Compound	Symmetry	Case	Functional	Result	observed
MgAl2Se4	Ama2	-	DFT-PBEsol	formation enthalpy -0.91 eV per atom	-
CaSbO3	C2/m	-	DFT-PBEsol	calculated direct gap Eg,dir 1.767 eV	-
ordered Cd0.375Hg0.625Se0.5Te0.5	R3m	-	PET-OMat-S (machine-learned potential)	stiffness matrix element C44 11.74 GPa; νH 0.337; polycrystalline longitudinal sound velocity 2.866 km s⁻¹; isotropic aggregate VS 1.423 km s⁻¹; θD from elastic constants 147.4 K	-
chalcopyrite AgGaTe2	-	-	CAM-B3LYP	calculated direct gap Eg,dir 3.447 eV	band gap 1.32 eV (chalcopyrite, direct)
macedonite (PbTiO3)	-	[110]–[001] shear strain: +0.75%	HISS	calculated direct gap Eg,dir 4.474 eV; mh* (harmonic average over directions) 0.544 m_0	-
SrCuSe2	Cmcm	biaxially strained by +2.4% in the (001) plane	DFT-r2SCAN	largest Cu–ligand distance in the first coordination shell 2.417 angstrom; out-of-plane strain normal to (001) -1.094 %	-
HgSiCl6	R-3	-	DFT (LDA)	mh* (harmonic average over directions) 1.559 m_0	-
C6H4F8N2O6	P-1	-1.5% strain applied along the [100] axis	PBE0	calculated band gap Eg 7.11 eV	-